DFT results

[r2SCAN+rVV10] (NH4)3CsSn4Cl12 (space group P1): density = 2.77 g/cm³, energy above competing phases = 14 meV/atom, cohesive energy = 3.27 eV/atom
[r2SCAN] ScZr3C3N (space group R3m): density = 6.01 g/cm³, energy above competing phases = 69 meV/atom, cohesive energy = 7.32 eV/atom, states at Fermi level = 0.13 per eV per atom